Computed values

r2SCAN + T-matrix and Boltzmann transport gives Ce on a lattice site (Ce_C) in cubic diamond (C) (neutral point defects, number density 1·10²⁰ cm⁻³) (remark: this method missed its lab check) an avg. phonon-defect scattering rate (ΔM only, f = 4 THz) of 10 ns⁻¹, an avg. phonon-defect scattering rate (ΔM only, f = 6 THz) of 310 ns⁻¹, an avg. phonon-defect scattering rate (ΔM only, f = 8 THz) of 600 ns⁻¹, an avg. phonon-defect scattering rate (ΔM only, f = 12 THz) of 90 ns⁻¹, an avg. phonon-defect scattering rate (ΔM only, f = 16 THz) of 57 ns⁻¹ and an avg. phonon-defect scattering rate (ΔM only, f = 24 THz) of 76 ns⁻¹.

PBEsol (partly with r2SCAN force constants) + T-matrix and Boltzmann transport predicts that a H atom occupying an O lattice site (H_O) in bixbyite In₂O₃ (Ia-3, no. 206) (1E20 defects/cc, defect charge +1, free-carrier scattering off) (remark: the same calculation in r2SCAN missed its lab check on dopants that give free carriers; rough, as an atom is too loosely held to be harmonic) has an avg. phonon-defect scattering rate (ΔM only, f = 0.5 THz) of 0.00028 ns⁻¹, an avg. phonon-defect scattering rate (ΔM only, f = 1 THz) of 0.0042 ns⁻¹, an avg. phonon-defect scattering rate (ΔM only, f = 1.5 THz) of 0.020 ns⁻¹, an avg. phonon-defect scattering rate (ΔM only, f = 2 THz) of 0.060 ns⁻¹, an avg. phonon-defect scattering rate (ΔM only, f = 3 THz) of 0.19 ns⁻¹ and an avg. phonon-defect scattering rate (ΔM only, f = 4 THz) of 0.23 ns⁻¹.